formula	case	theory	remark	result
reaction MoH2Cp2* + O* → MoH2(cyclo[CCHCHCHCH])(Cp)* + OH* on Mo(110)	-	harmonic transition-state theory on r2SCAN+rVV10//rev-vdW-DF2	the same calculation in rev-vdW-DF2 missed its lab check on barriers	300 °C reverse rate constant per site at unit coverages, log10(k/s⁻¹) -0.1
reaction SiOCH(CH3)2* → CH3CH(CH3)O* + Si* on Si-terminated C54-TiSi2(111)	-	harmonic transition-state theory on rev-vdW-DF2	this method missed its lab check on barriers; the surface itself rearranges	300 °C reverse rate constant per site at unit coverages, log10(k/s⁻¹) 4.9
the reaction OSiO* → SiO* + O* on Si-terminated TaSi2(10-12)	-	harmonic transition-state theory on rev-vdW-DF2	this method missed its lab check on barriers; the surface itself rearranges	300 °C reverse rate constant per site at unit coverages, log10(k/s⁻¹) 5.7
SiCl₃CH₂CHCH₂* dissociation to SiCl₂CH₂CHCH₂* + Cl* on Si-terminated RhSi(011), a MnP-type structure indexed with b < a < c	-	harmonic transition-state theory on RPBE//rev-vdW-DF2	-	300 °C reverse rate constant per site at unit coverages, log10(k/s⁻¹) -4.4; common logarithm of the reaction probability per molecule striking the surface from the gas at 300 °C -17.5
the reaction IrCl* → Ir* + Cl* on Ir(111) precovered with 16.5 Si per nm²	1.03 nm² cell	harmonic transition-state theory on r2SCAN+rVV10//rev-vdW-DF2	the same calculation in rev-vdW-DF2 missed its lab check on clean surfaces' barriers; the surface itself rearranges; the layer has a lower arrangement that the search missed; the saddle has no imaginary mode on a rigid slab; counts from the reactant's rearranged layer; the top may be too high, as its layer is in a higher form than the reactant's; the layer is metastable	300 °C reverse rate constant per site at unit coverages, log10(k/s⁻¹) 2.8
the reaction CH2C* → CH2* + C* on Al/Sc-terminated Al3Sc(111)	-	harmonic transition-state theory on r2SCAN+rVV10//rev-vdW-DF2	the same calculation in rev-vdW-DF2 missed its lab check on barriers; an adsorbed atom has sunk below the surface	300 °C reverse rate constant per site at unit coverages, log10(k/s⁻¹) -6.8
WO₂Cl₂ + SiI₃ → WO₂Cl + SiClI₃ reaction with all species adsorbed on the Si-terminated (112) surface of the tetragonal phase of WSi₂	-	harmonic transition-state theory on optB88-vdW//rev-vdW-DF2	the same calculation in rev-vdW-DF2 missed its lab check on barriers; an adsorbate has partly split; only an estimate, as no saddle converged; further bonds break past the saddle	300 °C reverse rate constant per site at unit coverages, log10(k/s⁻¹) 5.2
the reaction CHOH* → CH* + OH* on Si-terminated NbSi2(10-12)	-	harmonic transition-state theory on r2SCAN+rVV10//rev-vdW-DF2	the same calculation in rev-vdW-DF2 missed its lab check on barriers	300 °C reverse rate constant per site at unit coverages, log10(k/s⁻¹) -10.9
dissociation of adsorbed SiH₃I into adsorbed SiH₃ and I on the Si/Ti-terminated Ti₅Si₃(0001) surface	-	harmonic transition-state theory on optB88-vdW//rev-vdW-DF2	the same calculation in rev-vdW-DF2 missed its lab check on barriers; the program warned about an electronic state; it probably has a faster way to split	300 °C reverse rate constant per site at unit coverages, log10(k/s⁻¹) -4.3; common logarithm of the reaction probability per molecule striking the surface from the gas at 300 °C 0.0
elementary step Al(CH₃CH(CH₂)CH₃)3Cl* + Ti(CH₃)Cl₂* → Al(CH₃CH(CH₂)CH₃)2Cl* + Ti(CH₃CH(CH₂)CH₃)(CH₃)Cl₂* on the Al termination of Al₃Ti(110)	-	harmonic transition-state theory on r2SCAN+rVV10//rev-vdW-DF2	the same calculation in rev-vdW-DF2 missed its lab check on barriers	300 °C reverse rate constant per site at unit coverages, log10(k/s⁻¹) -2.5
reaction CNH2* → NH2* + C* on Si-terminated TiSi(210) (axes b < c < a)	-	harmonic transition-state theory on optB88-vdW//rev-vdW-DF2	the same calculation in rev-vdW-DF2 missed its lab check on barriers; the surface itself rearranges	300 °C reverse rate constant per site at unit coverages, log10(k/s⁻¹) 0.3
reaction of adsorbed RhCl(PF₃)₂ with adsorbed Al(CH₃)₂ to form adsorbed Al(CH₃)₂Cl and Rh(PF₃)₂ on Rh(211)	-	harmonic transition-state theory on r2SCAN+rVV10//rev-vdW-DF2	the same calculation in rev-vdW-DF2 missed its lab check on barriers; the barrier may be far too high, as the path may not begin at the reactant's lowest pose; only an estimate, as no saddle converged; the slab's lower magnetic state isn't used	300 °C reverse rate constant per site at unit coverages, log10(k/s⁻¹) 4.0
splitting of adsorbed RuF into ruthenium and fluorine adatoms on the (0001) face of ruthenium already covered with 23.6 boron atoms per square nanometer	slab cell with a surface area of 1.02 nm²	harmonic transition-state theory on RPBE//rev-vdW-DF2	the surface itself rearranges; the layer rearranges into a lower form than its reference; the layer has a lower arrangement that the search missed; the search may have missed a lower arrangement of the layer; only an estimate, as no saddle converged	300 °C reverse rate constant per site at unit coverages, log10(k/s⁻¹) 6.5
Al(CH₃)₃Cl* + TaCl₄* → Al(CH₃)₂Cl* + Ta(CH₃)Cl₄* on Al₃Ta(110) (Al termination)	-	harmonic transition-state theory on optB88-vdW//rev-vdW-DF2	the same calculation in rev-vdW-DF2 missed its lab check on barriers	300 °C reverse rate constant per site at unit coverages, log10(k/s⁻¹) 4.2
the reaction SiCl3N(C(CH3)(NCH3))(CH3)* → Me-amd* + SiCl3* on Si-terminated CoSi2(111)	Me-amd: N,N'-dimethylacetamidinate	harmonic transition-state theory on optB88-vdW//rev-vdW-DF2	the same calculation in rev-vdW-DF2 missed its lab check on barriers; only an estimate, as no saddle converged	300 °C reverse rate constant per site at unit coverages, log10(k/s⁻¹) -3.8; common logarithm of the reaction probability per molecule striking the surface from the gas at 300 °C -6.6
reaction NH* → H* + N* on Sc/Si-terminated ScSi(010) (axes c < a < b)	-	harmonic transition-state theory on rev-vdW-DF2	this method missed its lab check on barriers	300 °C reverse rate constant per site at unit coverages, log10(k/s⁻¹) 2.7
surface reaction Al(C₂H₅)₂(ads) + CuCl(ads) → Al(C₂H₅)₂Cl(ads) + Cu(ads) on Al-terminated θ-CuAl₂(001)	-	harmonic transition-state theory on RPBE//rev-vdW-DF2	the surface itself rearranges	300 °C reverse rate constant per site at unit coverages, log10(k/s⁻¹) 5.8
decomposition of SiBr₃N(CH₃)₂* to N(CH₃)₂* + SiBr₃* on the Si-terminated (101̄1) facet of hexagonal-phase MoSi₂	-	harmonic transition-state theory on rev-vdW-DF2	this method missed its lab check on barriers; the surface itself rearranges; a lower path, on which other bonds change too, may exist	300 °C reverse rate constant per site at unit coverages, log10(k/s⁻¹) -4.7
dissociation of adsorbed AlH(CH₃)Cl into adsorbed Al(CH₃)Cl and H on the Al/Co-terminated CoAl(110) surface	-	harmonic transition-state theory on r2SCAN+rVV10//rev-vdW-DF2	the same calculation in rev-vdW-DF2 missed its lab check on barriers; the slab's lower magnetic state isn't used	300 °C reverse rate constant per site at unit coverages, log10(k/s⁻¹) 10.4; common logarithm of the reaction probability per molecule striking the surface from the gas at 300 °C 0.0
F* + Si₂H₆* → HF* + SiH₃SiH₂* on Ru/Si-terminated CsCl-type RuSi(110)	-	harmonic transition-state theory on rev-vdW-DF2	this method missed its lab check on barriers; a bond is so stretched that an adsorbate may be little more than its pieces	300 °C reverse rate constant per site at unit coverages, log10(k/s⁻¹) 8.6
I2(a) → 2 I(a), RhAl(110), Al/Rh termination	-	harmonic transition-state theory on r2SCAN+rVV10//rev-vdW-DF2	the same calculation in rev-vdW-DF2 missed its lab check on barriers; no saddle, as the path falls straight to the products; a reactant or product has no intact minimum	300 °C reverse rate constant per site at unit coverages, log10(k/s⁻¹) 2.6
the reaction star-C4* → CCC* + C* on Ni-terminated δ-Ni2Si(100) (axes b < a < c)	star-C4: three bare carbon atoms around a fourth	harmonic transition-state theory on RPBE//rev-vdW-DF2	-	300 °C reverse rate constant per site at unit coverages, log10(k/s⁻¹) 2.1
the reaction SiI3N(CH3)2* → N(CH3)2* + SiI3* on Si-terminated Mo3Si(110)	-	harmonic transition-state theory on optB88-vdW//rev-vdW-DF2	the same calculation in rev-vdW-DF2 missed its lab check on barriers	300 °C reverse rate constant per site at unit coverages, log10(k/s⁻¹) 0.0; common logarithm of the reaction probability per molecule striking the surface from the gas at 300 °C 0.0
WO₂Cl₂* + B* → WO₂Cl* + BCl* on W(110)	-	harmonic transition-state theory on optB88-vdW//rev-vdW-DF2	the same calculation in rev-vdW-DF2 missed its lab check on barriers	300 °C reverse rate constant per site at unit coverages, log10(k/s⁻¹) 6.5